Calculated properties

α-cristobalite SiO2(101) surface with 4.9 single silanols/nm², etch step (*NH)SiF3 + HCl(g) → *NH2 + SiClF3(g) (HCl breaking the last Si-N back bond), 1.63 nm² slab model | HSE06-D3(BJ)//r2SCAN+rVV10 with a CCSD(T) cluster correction (remark: r2SCAN+rVV10 missed its lab check on barriers; a higher saddle may lie on the way; the reference surface relaxed to a lower form; the saddle covers only a later part of the step; the saddle covers only part of the step) | activation energy of the reverse reaction starting from the adsorbed products: 0.14 eV
cubic OsAl (space group Pm-3m), free-standing 0.8 nm diameter [110] nanowire, Al8Os8 per period, 16 atoms in total | RPBE on rescaled r2SCAN geometries (remark: partly reconstructed from the ideal cut; functionals differ widely on its moments; its moments gain little, and may vanish with more k-points) | density of states at the Fermi level: 0.594 states/(eV atom)
ion-pair production in the gas phase (e + Mn(SiH3)(CO)5 → CO⁺ + Mn(SiH3)(CO)4⁻ + e) | B2GP-PLYP-D3(BJ)//ωB97X-D3(BJ) (remark: not checked against measurements) | thermochemical onset at 0 K: 13.03 eV
the reaction WCl* → W* + Cl* on Si-terminated tetragonal WSi2(112) precovered with 4.8 I per nm², 1.24 nm² cell | harmonic transition-state theory on rev-vdW-DF2 (remark: this method missed its lab check on clean surfaces' barriers; the saddle has no imaginary mode on a rigid slab; the surface itself rearranges; the layer rearranges into a higher form than its reference, and a lower one may exist) | log10(k_f/s⁻¹) at 200 °C: 8.1 | log10(k_f/s⁻¹) at 300 °C: 8.8 | log10(k_f/s⁻¹) at 400 °C: 9.4